DFT results

## N at a subsurface interstitial site of the Ni/Si-terminated NiSi(010) surface, b < a < c setting, least strongly bound N of an adlayer of 5.2 nm⁻² (3/cell), others kept on the surface, lowest-energy site at 2.15 to 4.3 Å depth
RPBE on rescaled rev-vdW-DF2 geometries results
remark: the same calculation in rev-vdW-DF2 missed its lab check on pure metals
relative energy (on-surface nitrogen taken as zero): 2.59 eV